DFT results

clean TiN(100), bis(ethylcyclopentadienyl)ruthenium adsorbed on a full inhibitor layer of CF3C2H4SH (bound by CF3C2H4SH → C3H4SF3* + ½ H2; 5.6 per nm²), slab cell with a surface area of 1.78 nm² by rev-vdW-DF2//r2SCAN+rVV10 (remark: not checked against measurements) -> molecular adsorption energy (negative if bound) -0.63 eV
surface-hydroxylated (-111)-oriented monoclinic HfO2 carrying 2.3 terminally bound and 2.3 bridged OH per nm², bis(ethylcyclopentadienyl)ruthenium adsorbed on a full inhibitor layer of aniline (bound by aniline + OH* → C6H6N* + H2O; 4.6 per nm²), less one molecule per cell,, slab cell with a surface area of 1.31 nm² by ωB97M-V//r2SCAN+rVV10 (remark: not checked against measurements) -> molecular adsorption energy (negative if bound) -0.95 eV
a-SiO2 (F coverage: 4.1 nm⁻²), bis(cyclopentadienyl)ruthenium adsorbed, slab cell with a surface area of 1.45 nm² by optB88-vdW//r2SCAN+rVV10 (remark: not checked against measurements; one patch of a glass that a learned potential made; the slab has a lower form) -> molecular adsorption energy (negative if bound) -0.81 eV
bare W(110), MoO2Cl2 adsorbed on a full inhibitor layer of ethanol (bound by EtOH → C2H5O* + ½ H2; 6.7 per nm²), less one molecule per cell,, 1.48 nm² cell by optB88-vdW//r2SCAN+rVV10 (remark: not checked against measurements; it binds more strongly between the inhibitors; the adsorbed precursor is ionized, so this holds only at about one per cell; the reference layer relaxed to a lower form) -> molecular adsorption energy (negative if bound) -0.86 eV